DFT results

r²SCAN+rVV10 gives the band of the rock of SiH2 bonded to two Si (the lower in wavenumber of 2 such; one mode per cell) at the reacting site before the step H* + H* → H2(g) (with both atoms from the first of two neighbouring top atoms that aren't dimerised (SiH-H and SiH-H); each site atom also has an outer H) on H-terminated Si(001)-(2×1) (cell area 2.4 nm²) (remark: less sure, as it couples to atoms that were held) a harmonic wavenumber of 381 cm-1 and a harmonic wavenumber with D in place of H of 302 cm-1.

GGA-PBEsol gives the band of the O-H stretch of hydrogen-bonded OH bonded to Si (the lower in wavenumber of 2 such; one mode per cell) at the reacting site after the step Hf-O-H* + SiCl4 → Hf-O-SiCl3* + HCl (earlier: HfCl4 binds at O-H and loses Cl as HCl, then H2O replaces the grafted group's Cl with OH, releasing HCl (three times)) on (101)-oriented alpha-cristobalite SiO$_{2}$ with 4.9 Q3 Si-OH surface sites per nm² (cell area 1.6 nm²) (remark: such values missed their lab check in r2SCAN+rVV10; the product may have lower forms) a harmonic wavenumber of 3134 cm-1.